[spin-polarised G0W0 from HSE06] Zn2MnO3 in Cc, start: HSE06: energy of the lowest unoccupied d state relative to the CBM (G0W0 on HSE06) = 4.38 eV